DFT results

hybrid DFT (HSE06) run on SrBa (No. 187) finished: theoretical band gap = 0.0 eV